First-principles data

Crystal, Symmetry, Case, Method, Remark, Result
"conversion of one Ru(CH2CHCHCH2)(CO)3(g) with 4 HCOOH(g) to Ru(s), releasing 11 CO(g) and 7 H2(g)", -, -, RPBE//rev-vdW-DF2, "this method missed its lab check, putting depositions too far uphill", "electronic energy change of the reaction, ΔE 10.58 eV; free energy of reaction, ΔG_r, at 200 °C and a partial pressure of 1 bar for each gas 0.06 eV; free energy of reaction, ΔG_r, at 300 °C and a partial pressure of 1 bar for each gas -1.73 eV; free energy of reaction, ΔG_r, at 400 °C and a partial pressure of 1 bar for each gas -3.52 eV"
Si2ON2, Cmc21, Li on Si's site, r2SCAN with HSE06 band edges + a polaron self-interaction correction, an unsure finite-size correction; a charge may not be stable; such peaks were too low in GaN, emission maximum assuming radiative electron capture by a center of charge -2 2.08 eV
"e + AlF3(THF) → AlF2(THF) + F⁻ (dissociative attachment, gas phase)", -, thf: tetrahydrofuran, ωB97M-V//ωB97X-D3(BJ), not checked against measurements, 0 K thermochemical threshold energy 3.91 eV
polar Pca2₁ phase of HfO2 with 3.12 cat.% Ba and compensating vacancies on 1.56% of O sites, -, "(001) film, -1% biaxial strain, Hf31BaO63 SQS cell, homogeneous polarization switching with polar and spacer layers interchanged", DFT (r2SCAN), not checked against measurements, ferroelectric switching energy barrier 91.6 meV per formula unit; energy difference between the reversed and initial states at fixed dopant positions 32.7 meV per formula unit; spontaneous polarization P_s (half the switched charge along c) 50.6 μC/cm²